Computed values

Task: estimate the r2SCAN+rVV10 result for Nd5CuTe4 (I4/m).
Answer: heat of formation -1.38 eV/atom

Task: estimate the r2SCAN+rVV10 result for magnesium titanium nitride (MgTi4N5) (C2/m).
Answer: heat of formation -1.88 eV/atom

Q: What does r2SCANh give for Zn16Ge15SiO48 (R3)?
A: The heat of formation is -1.82 eV/atom.

Q: What does r²SCAN give for intermetallic ErIrIn (P-62m)?
A: The heat of formation is -0.83 eV/atom.

Q: What does r2SCAN+rVV10 give for BeRu15C64O64 (C2/m)?
A: The heat of formation is -0.67 eV/atom.

Task: estimate the r2SCAN+rVV10 result for barium calcium titanium oxide (Ba2CaTi3O9) (P4/mmm).
Answer: heat of formation -3.48 eV/atom

Task: estimate the r²SCAN result for intermetallic Ni3Pt13 (Amm2).
Answer: heat of formation -0.06 eV/atom

Task: estimate the r2SCAN+rVV10 result for BaSr3Sb2O (I4mm).
Answer: heat of formation -1.86 eV/atom

Q: What does r2SCAN+rVV10 give for Cs2Mg3SnP4 (Cm)?
A: The heat of formation is -0.67 eV/atom.

Q: What does HSE give for potassium strontium phosphide (KSrP) (Pnma)?
A: The heat of formation is -0.82 eV/atom.

Q: What does r²SCAN give for ThS (Fm-3m)?
A: The heat of formation is -2.04 eV/atom.
In the lab, it shows a formation enthalpy of -418.7 kJ/mol (face-centred cubic).

Q: What does r2SCANh give for Mg8ScAl15Ge8N32 (I-4)?
A: The heat of formation is -1.16 eV/atom.

Task: estimate the HSEsol result for ordered AgIn0.5Al0.5Te0.0625Se1.9375 (P1).
Answer: heat of formation -0.63 eV/atom

Q: What does r²SCAN give for nickel platinum antimonide (Ni6PtSb) (Fm-3m)?
A: The heat of formation is -0.07 eV/atom.

Task: estimate the r2SCAN+rVV10 result for Bi3SbS6 (P21/m).
Answer: heat of formation -0.39 eV/atom

Q: What does HSE06+D3 give for Cu2GaAlSe4 (I-4)?
A: The heat of formation is -0.67 eV/atom.

Q: What does r²SCAN give for intermetallic Zr3Ir (I-42m)?
A: The heat of formation is -0.57 eV/atom.

Task: estimate the r²SCAN result for molybdenum boride (Mo2B) (Cmcm).
Answer: heat of formation -0.33 eV/atom
In experiments on Mo2B (tetragonal, I4/mcm), the formation enthalpy is -106.8 kJ/mol, or -0.369 eV/atom.

Q: What does r2SCAN+rVV10 give for LaSbTe (P4/nmm)?
A: The heat of formation is -1.49 eV/atom.

Q: What does r²SCAN give for lithium lanthanum phosphide (Li4LaP2) (R-3m)?
A: The heat of formation is -0.98 eV/atom.

Q: What does optB86b-vdW give for MgSeO4 (Cmcm)?
A: The heat of formation is -1.52 eV/atom.
In the lab, MgSeO4 (phase not stated) shows a formation enthalpy of -968.51 kJ/mol (298 K).

Q: What does r2SCAN+rVV10 give for Ba2Zn3Ga5 (P-4m2)?
A: The heat of formation is -0.41 eV/atom.

Q: What does r²SCAN give for Bi3SbO7 (P-1)?
A: The heat of formation is -1.42 eV/atom.

Task: estimate the r²SCAN result for KTiIO6 (P312).
Answer: heat of formation -1.69 eV/atom

Q: What does r²SCAN give for titanium nitride (Ti6N) (R-3)?
A: The heat of formation is -0.61 eV/atom.

Task: estimate the HSE result for strontium praseodymium scandium oxide (SrPrScO4) (P212121).
Answer: heat of formation -3.35 eV/atom

Q: What does r2SCAN+rVV10 give for Ca3SnTe4 (R-3m)?
A: The heat of formation is -1.49 eV/atom.

Task: estimate the HSE result for thallium silver oxide (TlAgO2) (R-3m).
Answer: heat of formation -0.41 eV/atom

Q: What does HSE give for cesium calcium telluride (Cs2CaTe2) (Ibam)?
A: The heat of formation is -1.41 eV/atom.

Q: What does HSE06+D3 give for Cu3AsTe4 (I-42m)?
A: The heat of formation is -0.03 eV/atom.

Task: estimate the r²SCAN result for AuBe4Cd3Sn8P16 (I-4).
Answer: heat of formation -0.18 eV/atom

Q: What does r2SCAN+rVV10 give for Ag16PdSn7Te16Se8 (Pm)?
A: The heat of formation is -0.13 eV/atom.